Q: What does HSE06 on r2SCAN geometries give for an O atom (bonded to 3 In; 2.48 Å from the defect) at an O vacancy holding two H (charge +2; as one H on metal and a hydroxyl; the missing O was bonded to 2 In and 2 Zn; nearest metals In at 2.0 Å, Zn at 2.1 Å, In at 2.7 Å, Zn at 3.3 Å and Zn at 3.4 Å) in amorphous InZnO_x (In/Zn = 2/1) (remark: such values missed their lab check; a learned potential made the glass)?
A: The quadrupole coupling C_Q of ¹⁷O is 4.77 MHz.

Task: estimate the r2SCAN meta-GGA result for an O atom (bonded to 2 In, 1 Ga and 1 Zn; 2.87 Å from the defect) at interstitial H (charge -1; as a hydroxyl; nearest metals Zn at 2.4 Å, Zn at 2.5 Å, In at 2.6 Å, Zn at 3.0 Å and Ga at 3.4 Å) in amorphous InGaZnO4 (remark: such values missed their lab check; a learned potential made the glass; metals trap two of the electrons, and in HSE06 such forms are almost never as stable as charge +1).
Answer: quadrupole coupling C_Q of ¹⁷O -3.53 MHz and field-gradient asymmetry η 0.84

Task: estimate the r2SCAN meta-GGA result for an O atom (bonded to 2 In and 2 Zn at 2.07 to 2.15 Å) in amorphous InZnO_x (In/Zn = 1/3) (quenched structure 2, no defects) (remark: such values missed their lab check; a learned potential made the glass).
Answer: quadrupole coupling C_Q of ¹⁷O 3.59 MHz and field-gradient asymmetry η 0.47

Task: estimate the r2SCAN with semicore states result for an O atom (bonded to 2 In and 2 Zn at 1.95 to 2.19 Å) in amorphous In-Ga-Zn oxide (In:Ga:Zn = 3:2:1) (defect-free, quenched sample 1) (remark: such values missed their lab check; a learned potential made the glass).
Answer: quadrupole coupling C_Q of ¹⁷O 1.61 MHz

Q: What does HSE06 on r2SCAN geometries give for an O atom (bonded to 1 In and 2 Ga; 4.00 Å from the defect) at an O vacancy holding two H (charge 0; as two H on metals; the missing O was bonded to 3 In and 1 Zn; nearest metals In at 2.0 Å, In at 2.2 Å, In at 2.3 Å, Zn at 3.1 Å and Ga at 3.6 Å) in amorphous multicomponent oxide with In, Ga and Zn cations in a mole ratio of 2:1:1 (remark: such values missed their lab check; a learned potential made the glass)?
A: The quadrupole coupling C_Q of ¹⁷O is 5.97 MHz.

Q: What does LAK on r2SCAN geometries give for an O atom (bonded to 1 In and 2 Ga; 3.50 Å from the defect) at interstitial H (charge +1; as a hydroxyl; nearest metals Ga at 2.3 Å, Zn at 2.6 Å, Ga at 2.9 Å, In at 3.1 Å and Ga at 3.2 Å) in amorphous multicomponent oxide with In, Ga and Zn cations in a mole ratio of 2:2:1 (remark: such values missed their lab check; a learned potential made the glass; includes a lasting rearrangement of the glass)?
A: The quadrupole coupling C_Q of ¹⁷O is 5.35 MHz.

Q: What does HSE06 on r2SCAN geometries give for an O atom (bonded to 1 Ga and 3 Zn; 2.99 Å from the defect) at an O vacancy (charge 0; the missing O was bonded to 2 Ga and 1 Zn; nearest metals Ga at 1.4 Å, Ga at 1.6 Å, Zn at 1.7 Å, Zn at 3.3 Å and Zn at 3.4 Å) in amorphous GaZnO_x (Ga/Zn = 1/5) (remark: such values missed their lab check; a learned potential made the glass; the sign means little, as η is near 1)?
A: The quadrupole coupling C_Q of ¹⁷O is -1.86 MHz.

Task: estimate the HSE06 on r2SCAN geometries result for an O atom (bonded to 2 In and 2 Zn; 2.64 Å from the defect) at an O vacancy (charge 0; the missing O was bonded to 2 In and 3 Zn; nearest metals Zn at 2.0 Å, In at 2.0 Å, Zn at 2.1 Å, In at 2.2 Å and Zn at 2.5 Å) in amorphous In-Zn oxide (In:Zn = 1:2) (remark: such values missed their lab check; a learned potential made the glass; it may ionize in a larger cell).
Answer: quadrupole coupling C_Q of ¹⁷O -2.20 MHz

Q: What does LAK on r2SCAN geometries give for an O atom (bonded to 3 Ga at 1.85 to 2.03 Å) in amorphous InGaO_x (In/Ga = 1/5) (quenched structure 2, no defects) (remark: such values missed their lab check; a learned potential made the glass)?
A: The quadrupole coupling C_Q of ¹⁷O is 5.34 MHz.

Q: What does r2SCAN with semicore states give for an O atom (bonded to 3 In at 2.06 to 2.08 Å) in amorphous multicomponent oxide with In, Ga and Zn cations in a mole ratio of 3:1:1 (quenched structure 4, no defects) (remark: such values missed their lab check; a learned potential made the glass)?
A: The quadrupole coupling C_Q of ¹⁷O is 5.33 MHz.

Q: What does HSE06 on r2SCAN geometries give for an O atom (bonded to 3 In and 1 Zn at 2.04 to 2.27 Å) in amorphous multicomponent oxide with In, Ga and Zn cations in a mole ratio of 3:1:2 (quenched structure 3, no defects) (remark: such values missed their lab check; a learned potential made the glass)?
A: The quadrupole coupling C_Q of ¹⁷O is 2.37 MHz.

Task: estimate the r2SCAN with semicore states result for an O atom (bonded to 3 In at 2.08 to 2.13 Å) in amorphous multicomponent oxide with In, Ga and Zn cations in a mole ratio of 4:1:1 (quenched structure 3, no defects) (remark: such values missed their lab check; a learned potential made the glass).
Answer: quadrupole coupling C_Q of ¹⁷O 5.38 MHz

Q: What does HSE06 on r2SCAN geometries give for an O atom (neighbours Ga at 1.87 Å (which has 4 O), In at 2.15 Å (6 O), In at 2.19 Å (5 O), In at 2.62 Å (5 O); 2.85 Å from the defect) at interstitial H (charge -1; as H on metal; nearest metals In at 1.7 Å, Ga at 2.6 Å, Zn at 2.7 Å, Ga at 2.8 Å and Zn at 3.1 Å) in amorphous multicomponent oxide with In, Ga and Zn cations in a mole ratio of 2:1:3 (remark: such values missed their lab check; a learned potential made the glass; usually not the lowest form at this charge; includes a lasting rearrangement of the glass)?
A: The quadrupole coupling C_Q of ¹⁷O is 4.00 MHz and the field-gradient asymmetry η is 0.16.

Q: What does HSE06 on r2SCAN geometries give for an O atom (of a hydroxyl; neighbours Ga at 1.90 Å (which has 3 O), Zn at 1.96 Å (4 O); H at 1.008 Å; 1.01 Å from the defect) at interstitial H (charge -1; as a hydroxyl; nearest metals Ga at 2.2 Å, Ga at 2.4 Å, Zn at 2.4 Å, Zn at 2.6 Å and Zn at 2.7 Å) in amorphous GaZnO_x (Ga/Zn = 1/1) (remark: such values missed their lab check; a learned potential made the glass; metals trap two of the electrons, and in HSE06 such forms are almost never as stable as charge +1; includes a lasting rearrangement of the glass)?
A: The quadrupole coupling C_Q of ¹⁷O is 4.61 MHz and the field-gradient asymmetry η is 0.37.

Q: What does r2SCAN meta-GGA give for an O atom (bonded to 2 In and 1 Ga; 3.21 Å from the defect) at an O vacancy (charge 0; the missing O was bonded to 3 In; nearest metals In at 2.0 Å, In at 2.1 Å, In at 2.3 Å, In at 2.9 Å and Zn at 3.2 Å) in amorphous multicomponent oxide with In, Ga and Zn cations in a mole ratio of 10:1:1 (remark: such values missed their lab check; a learned potential made the glass; it may ionize in a larger cell; the sign means little, as η is near 1)?
A: The quadrupole coupling C_Q of ¹⁷O is -4.40 MHz and the field-gradient asymmetry η is 0.97.

Q: What does LAK on r2SCAN geometries give for an O atom (bonded to 1 In, 2 Ga and 1 Zn at 1.85 to 2.32 Å) in amorphous multicomponent oxide with In, Ga and Zn cations in a mole ratio of 4:2:3 (quenched structure 1, no defects) (remark: such values missed their lab check; a learned potential made the glass)?
A: The quadrupole coupling C_Q of ¹⁷O is 3.63 MHz.